Formula & Case & Theory & d$_{NN}$(F–Si) [angstrom] & F–Si distance (2nd to 3rd nearest Si atoms) [angstrom] & Distance between F and its 4th closest Si neighbour [angstrom] \\
\hline
4H-SiC & fluorine dopant on a carbon site (FC), polytype: 4H, site: C (hexagonal), charge: +3 e & r2SCAN & 1.89 & 2.28 & 2.37 \\